At the r2SCAN+rVV10//rev-vdW-DF2 level, adsorbed Al(C2H5)I2 on θ-CuAl2(101) with mixed Al/Cu termination (remark: the same calculation in rev-vdW-DF2 missed its lab check; some starts fell apart, so it may be short-lived) shows a binding energy to the surface (negative if bound) of -2.08 eV and a reaction energy to form it from solid aluminum and gaseous CH4, HI and H2 of -2.54 eV.
At the optB88-vdW//rev-vdW-DF2 level, N(CH3)2-precovered Mo(110) (4.5 N(CH3)2 per nm²) with adsorbed N2O (1.12 nm² surface supercell) (remark: the same calculation in rev-vdW-DF2 missed its lab check on clean surfaces; an adsorbed state may be short-lived; it may split as it lands) shows a binding energy to the surface (negative if bound) of -2.25 eV.
At the optB88-vdW//rev-vdW-DF2 level, NH-precovered Rh(111) (6.0 NH per nm²) with adsorbed Rh(CH2CHCH2)(CO)2 (1.01 nm² surface supercell) (remark: the same calculation in rev-vdW-DF2 missed its lab check on clean surfaces; the layer rearranges into a higher form than its reference, and a lower one may exist) shows a binding energy to the surface (negative if bound) of -2.39 eV and a shift in adsorption energy vs. the clean surface (positive if weaker) of 0.86 eV.
According to rev-vdW-DF2//r2SCAN+rVV10, EtSH adsorbed on fluorinated bixbyite In2O3(111), with 10.1 F per nm² (intact molecule, surface coverage 0.56 nm^-2) (remark: not checked against measurements; one of several forms of this termination) has a ΔE_ads (negative means binding) of -1.19 eV.
According to r2SCAN+rVV10//rev-vdW-DF2, SiH2I2 adsorbed on Si-terminated CoSi2(111) precovered with 5.4 Co per nm² (1.12 nm² cell) (remark: the same calculation in rev-vdW-DF2 missed its lab check on clean surfaces; may include the slab's own magnetism; an adsorbed state may be short-lived; it may split as it lands) has a binding energy to the surface (negative if bound) of -2.98 eV.
At the r2SCAN+rVV10 level, SiH3(NMe2) adsorbed on fluorinated rutile SnO2(110), with 4.7 terminal F and 4.7 bridging F per nm² (intact molecule, surface coverage 0.78 nm^-2) (remark: not checked against measurements; the gap nearly closes, so it's sensitive to the cell and method; depends on the slab's thickness; at best metastable, as a reacted form is lower in r2SCAN+rVV10) shows a ΔE_ads (negative means binding) of -0.97 eV.
According to rev-vdW-DF2//r2SCAN+rVV10, O2 adsorbed on chlorinated α-Al2O3(0001), with 5.1 terminal Cl and 5.1 bridging OH per nm² (coverage 0.73 per nm², intact) (remark: not checked against measurements) has a ΔE_ads (negative means binding) of -0.07 eV.
At the r2SCAN+rVV10 level, TaCl5 at the clean hexagonal La2O3(0001) surface (intact molecule, surface coverage 0.83 nm^-2) (remark: not checked against measurements) shows a ΔE_ads (negative means binding) of -3.42 eV.
At the RPBE//rev-vdW-DF2 level, AlH(CH3)2 on EtCp-precovered (3.0 nm⁻²) Al/Ni-terminated NiAl(110) (1.64 nm² surface supercell) (remark: the same calculation in rev-vdW-DF2 missed its lab check on clean surfaces) shows a binding energy to the surface (negative if bound) of -0.43 eV.
At the HSE06-D3//r2SCAN+rVV10 level, N2H4 adsorbed on fluorinated β-Ga2O3(010), with 2.9 terminal F and 8.7 bridging F per nm² (coverage 0.73 per nm², intact) (remark: not checked against measurements; the surface is metastable, as it has a lower form; a bond of the surface opens) shows a ΔE_ads (negative means binding) of -2.19 eV.
At the rev-vdW-DF2//r2SCAN+rVV10 level, SiH3(NiPr2) adsorbed at the bare (001) face of monoclinic HfO2 (intact molecule, surface coverage 0.95 nm^-2) (remark: not checked against measurements; the surface is metastable, as it has a lower form; at best metastable, as a reacted form is lower in r2SCAN+rVV10; a bond of the surface opens) shows a ΔE_ads (negative means binding) of -1.82 eV.
At the RPBE//rev-vdW-DF2 level, Al(CH3)ClF adsorbate on D0₂₃-type ZrAl3(110), Al termination (remark: the same calculation in rev-vdW-DF2 missed its lab check) shows a binding energy to the surface (negative if bound) of -1.26 eV and a reaction energy of formation from solid aluminum and the gases CH4, HCl, HF and H2 of -2.92 eV.